{"formula": "orthorhombic ordered Mg₀.₅Zn₀.₅S₀.₅Se₀.₅", "sg": "Pmm2", "case": "under biaxial strain of +0.8% in the (010) plane", "xc": "DFT (PBE)", "direction-averaged hole mass m_h (harmonic mean) [m0]": 0.424, "strain energy [meV atom⁻¹]": 0.819, "avg. in-plane stress (+ = tension) [GPa]": 0.797}